{"compound": "a shorted capacitor of wurtzite Al0.67Sc0.33N (0001) between Pt(111) electrodes", "system": "8 cation planes thick, ordered alloy with zigzag chains of the rarer cation, fcc Pt strained to fit the film, single domain, with 1/3 O added for each outermost cation at its top interface, polarized away from the top interface", "method": "RPBE on r²SCAN+rVV10 geometries", "remark": "not checked against measurements; an interface reacted; includes any change in the interface's reconstruction", "energy change from the stoichiometric interface (relative to O2 at 0 K, uncorrected) [eV per O added]": -2.49}
{"compound": "polar orthorhombic Hf₀.₅Zr₀.₅O₂(001) thin film (space group Pca2_1) with silicon-terminated CoSi₂(001) top and bottom electrodes shorted together", "system": "8 cation planes thick, ordered alloy, fluorite-type CoSi2 strained to fit the film, abrupt single-domain model, polarization counted from cubic fluorite, with 1/2 O added for each outermost cation at its top interface, polarized toward the top interface", "method": "PBEsol on r²SCAN+rVV10 geometries", "remark": "not checked against measurements; the electrode is strained by up to 5.1%; includes any change in the interface's reconstruction", "energy change from the stoichiometric interface (relative to O2 at 0 K, uncorrected) [eV per O added]": -3.74}